Calculated properties

formula & system & method & remark & shortest bond length Hf-O [Å] & longest bond length Hf-O [Å] & bond length Hf-Cl (to the adsorbate) [Å] \\
\hline
F-terminated amorphous HfO$_2$ (6.7 F nm⁻²) & surface Hf atom (bonded to 6 O, and to Cl of the adsorbate; 3.9 Å below the adsorbate-free surface's top heavy atom) beside intact adsorbed TiCl4, at a coverage of 0.84/nm² & r2SCAN+rVV10 & one small patch, and a learned potential made the glass; the surface is metastable, as it has a lower form; a bond of the surface opens & 2.06 & 2.31 & 2.62 \\